Simulation summary

Zr3S4Se2 (space group P3m1, no. 156)
functional: rev-vdW-DF2
formation energy: -1.60 eV/atom

potassium tantalum niobium oxide (K2TaNbO6) (space group R3m, no. 160)
functional: DFT (LDA)
remark: doubtful: it includes the strain energy of another functional's geometry
formation energy: -3.05 eV/atom

ordered Hf0.75Ti0.25S2 (space group P-3m1, no. 164)
functional: rVV10
formation energy: -1.62 eV/atom

AlB2-type VB2 (space group P6/mmm)
functional: MS2
remark: doubtful: it includes the strain energy of another functional's geometry
formation energy: -0.69 eV/atom
lab value: formation enthalpy -203.8 kJ/mol (hexagonal, 298 K)

ordered TlCl0.8I0.2 (space group P4/mmm, no. 123)
functional: DFT (LDA)
remark: doubtful: it includes the strain energy of another functional's geometry
formation energy: -0.86 eV/atom

Ag2FBr (space group R-3m, no. 166)
functional: PET-MAD-S 1.6 (machine-learned potential)
formation energy: -0.85 eV/atom

Ti4C3N (space group Pm-3m, no. 221)
functional: DFT (r2SCAN)
remark: doubtful: it includes the strain energy of another functional's geometry
formation energy: -1.29 eV/atom

niobium phosphide (NbP) (space group I4_1md, no. 109)
functional: DFT-PBE
remark: doubtful: it includes the strain energy of another functional's geometry
formation energy: -1.05 eV/atom

indium scandium nitride (InSc2N3) (space group P-3m1, no. 164)
functional: PET-MAD-S 1.6+D3(BJ) (machine-learned potential)
formation energy: -1.54 eV/atom

In5GaSbAs5 (space group Cm, no. 8)
functional: DFT (r2SCAN)
remark: doubtful: it includes the strain energy of another functional's geometry
formation energy: -0.34 eV/atom

BaInBO3F2 (space group P-62c, no. 190)
functional: SevenNet-0 (machine-learned potential)
formation energy: -2.69 eV/atom

cesium tin arsenide (CsSn4As3) (space group P4/mmm, no. 123)
functional: DFT-PBEsol
formation energy: -0.10 eV/atom

Er3FeCrS7 (space group P63)
functional: DFT-PBE
formation energy: -1.66 eV/atom

VMoP2 (space group P3m1)
functional: DFT (LDA)
formation energy: -0.84 eV/atom

Ge5C3 (space group Pmm2, no. 25)
functional: TPSS
remark: doubtful: it includes the strain energy of another functional's geometry
formation energy: 0.50 eV/atom

lead lanthanum niobium oxide (Pb2LaNbO6) (space group Pmm2, no. 25)
functional: DFT (LDA)
remark: doubtful: it includes the strain energy of another functional's geometry
formation energy: -2.43 eV/atom

ordered Ta0.5Nb0.5P (space group Imm2, no. 44)
functional: DFT (LDA)
formation energy: -1.08 eV/atom

iron cobalt boride (FeCoB2) (space group Pmc2_1, no. 26)
functional: WC
remark: doubtful: it includes the strain energy of another functional's geometry
formation energy: -0.41 eV/atom

TiNbRu4Al2 intermetallic (space group R-3m, no. 166)
functional: DFT (r2SCAN)
formation energy: -0.80 eV/atom

ZnSiO3 (space group Imm2, no. 44)
functional: DFT-PBEsol
formation energy: -2.20 eV/atom
lab value: ZnSiO3 (phase not stated): formation enthalpy -1262 kJ/mol

Hf2ZrVO8 (space group Pmm2)
functional: revTPSS
remark: doubtful: it includes the strain energy of another functional's geometry
formation energy: -3.11 eV/atom

lithium chromium iron oxide (Li3Cr3FeO8) (space group P-1, no. 2)
functional: PBE+U
formation energy: -2.20 eV/atom

tin phosphide (SnP5), nanosheet
functional: PET-OMAD-S (machine-learned potential)
formation energy: 0.48 eV/atom

ordered In0.5Al0.5P (space group P-6m2, no. 187)
functional: DFT-PBEsol
formation energy: -0.07 eV/atom